Computed values

Crystal & Space group & Theory & Bulk modulus B_0 [GPa] \\
\hline
GaAl2In3Sb6 & C2/m, No. 12 & PET-OMat-S (machine-learned potential) & 49 \\